Computed values

Formula	System	Functional	Remark	Result
amorphous Ga-Zn-O with Ga:Zn = 2:1	O atom (bonded to 2 Ga; 2.69 Å from the defect) at an O vacancy with one H 2.8 Å away (charge -1; as H on metal; the missing O was bonded to 2 Ga and 1 Zn; the metals nearest to the vacant site are Ga at 1.5 Å, Ga at 1.5 Å, Zn at 2.6 Å, Ga at 3.5 Å and Zn at 3.5 Å)	r2SCAN meta-GGA	such values missed their lab check; a learned potential made the glass; metals trap two of the electrons; the sign means little, as η is near 1	quadrupole coupling C_Q of ¹⁷O -5.24 MHz; field-gradient asymmetry η 0.91
corundum (Al2O3)	(Zn_Al + Cl_O) complex, charge +1, spin 1/2, about C1 symmetry, nucleus: Cl with 3 Al at 2.14 to 2.25 Å and 1 Zn at 2.41 Å, part of the defect, 2.7 Å from the atom with the most spin	HSE06 hybrid DFT	the isotropic part lacks core polarization; in a test radical the isotropic part was over 25% off the all-electron value	isotropic ³⁵Cl hyperfine coupling a 0.92 MHz; axial ³⁵Cl hyperfine coupling b (A∥ = a + 2b) 2.17 MHz